First-principles data

## Au3Ag4In2 in C2/m
AM05 results
mean density of states in a window of roughly ±0.2 eV centred on EF: 0.302 states/eV per atom

## Ba4Pt in Pm-3m
MS-B86bl results
mean density of states in a window of roughly ±0.2 eV centred on EF: 0.775 states/eV per atom